Simulation summary

- Mn4Fe2GeSi (P-4m2): PET-OMat-S (machine-learned potential) bulk modulus 221 GPa
- BaAuZn2Ga (I4mm): GGA-PBEsol bulk modulus 63 GPa